1. W3Ni (Pm-3m): GGA-PBEsol formation enthalpy 0.17 eV/atom